First-principles data

Task: estimate the HSE06 result for ZnPd2Ag [Fm-3m] (relaxed from Fm-3m).
Answer: isotropic Poisson ratio (VRH) 0.392

Q: What does PET-OMat-S (machine-learned potential) give for SnAuCo2 [P4/mmm]?
A: The elastic stiffness constant C44 is 88.37 GPa, the isotropic Poisson ratio (VRH) is 0.312, the isotropic aggregate V_P is 4.287 km s⁻¹, the transverse acoustic velocity v_T in polycrystalline form is 2.241 km s⁻¹ and the Θ_D (elastic) is 304.8 K.

Q: What does HSE06 give for CrLi2Br4 [C2/m] (under biaxial strain of +1.6% in the (010) plane)?
A: The m_h* (harmonic average over directions) is 2.709 m_e, the maximum atom-resolved spin moment is 3.742 μ_B, the energy difference ΔE with respect to the unstrained lattice is 1.087 meV per atom and the half-trace of the in-plane stress tensor (compression negative) is 0.460 GPa.

Task: estimate the MACE-MPA-0 (machine-learned potential) result for Sn2InPd3 [P6/mmm].
Answer: elastic stiffness constant C44 28.79 GPa, isotropic Poisson ratio (VRH) 0.321, isotropic aggregate V_P 3.931 km s⁻¹, transverse acoustic velocity v_T in polycrystalline form 2.017 km s⁻¹ and Θ_D (elastic) 243.1 K